DFT results

tetragonal NaAgSe in P4/nmm; r2SCAN+rVV10, averaged at 300 K; mean hole effective mass m<sub>h</sub>*: 0.64 m_e
orthorhombic HgZnI<sub>4</sub> in Pban; r2SCAN, averaged at 300 K; mean hole effective mass m<sub>h</sub>*: 1.23 m_e
monoclinic AgAuCl<sub>4</sub> in C2/c; r2SCAN, averaged at 300 K; mean hole effective mass m<sub>h</sub>*: 1.77 m_e
rhombohedral InNbO<sub>3</sub> in R3m; r2SCAN, averaged at 300 K; mean hole effective mass m<sub>h</sub>*: 0.53 m_e
RbCaSb in P4/nmm; r2SCAN, averaged at 300 K; mean hole effective mass m<sub>h</sub>*: 3.14 m_e
monoclinic TlAg<sub>3</sub>Se<sub>2</sub> in C2/m; r2SCAN+rVV10, averaged at 300 K; mean hole effective mass m<sub>h</sub>*: 0.77 m_e
HgCdSbBr in Pmma; r2SCAN+D4, averaged at 300 K; mean hole effective mass m<sub>h</sub>*: 0.42 m_e
orthorhombic Hg<sub>4</sub>As<sub>2</sub>BrCl in Pmma; r2SCAN+D4, averaged at 300 K; mean hole effective mass m<sub>h</sub>*: 0.44 m_e